Q: What does HSE06 give for intermetallic V5In (Cmmm, No. 65)?
A: The density of states within about 0.4 eV of the Fermi level is 0.533 states/eV per atom.

Task: estimate the PBEsol result for Hf3SiC (Cmcm, No. 63).
Answer: density of states within about 0.2 eV of the Fermi level 0.522 states/eV per atom